Calculated properties

1. NaCaCrCl6 in No. 163: r²SCAN+U+rVV10 shifted to the HSE06 gap refractive index at 589 nm (across c) 1.81, refractive index at 589 nm (along c) 1.79
2. Ti2Pt9Sb in No. 123: r2SCAN reflectance (450 nm) 63 %, reflectance (550 nm) 61 %, reflectance (633 nm) 57 %, reflectance (650 nm) 57 %
3. HfIrAl in No. 63: r2SCAN mean Bader charge (Hf) 1.76 e, mean Bader charge (Ir) -3.34 e, mean Bader charge (Al) 1.58 e
4. MnFe14Co in No. 65: r2SCAN net moment 2.7 μB/atom